Computed values

tetragonal RhFr2F5 (P4/mmm, tetragonal) / DFT-r2SCAN / magnetic moment 0.00 μB per atom